Co2Fe2PdPtNi2 (space group P2/m) was studied in GGA-PBEsol, where its atomic volume equals 12.0 Å^3/atom.

tetragonal V3P (110) (space group I-4, tetragonal) (13.1 Å thick) was studied in r2SCAN meta-GGA, where its surface energy σ equals 2.22 J/m^2.

Within r2SCAN+rVV10, Zn_Al in orthorhombic ordered Ga0.75Al0.25P0.75Sb0.25 (space group Amm2, orthorhombic) (sublattice concentration 1/4) is found to have a substitutional energy of 0.71 eV.

Within rev-vdW-DF2, the (110) surface of CdZnS2 (space group Pmn21) (3.4 Å film) is found to have a valence band maximum below the vacuum level of 5.97 eV.

Within PBEsol+D3(BJ), trigonal ordered In0.75Ga0.25P0.25As0.75 (11-20) (space group P3m1, trigonal) (6.3 Å thick) is found to have a valence band maximum below the vacuum level of 5.26 eV.

A neutral Fe vacancy (14-fold site) in ZrFe3Ge2 (space group P63/mmc) (36-atom cell) was studied in r2SCAN meta-GGA, where its N(E) within ~0.4 eV of E_F equals 0.638 states/eV per atom, its spin polarisation near the Fermi level equals -9.94 % and its largest on-site spin moment equals 2.859 Bohr magnetons.

Within GGA-PBEsol, hexagonal Sc3Pd2Al3Si (10-10) (space group P-62m, hexagonal) (18.4 Å thick) is found to have a workfunction of 3.59 eV.

Within SCAN+rVV10, orthorhombic TaNb2 (space group Cmmm, orthorhombic) (remark: doubtful: it includes the strain energy of another functional's geometry) is found to have a formation energy of 0.00 eV/atom.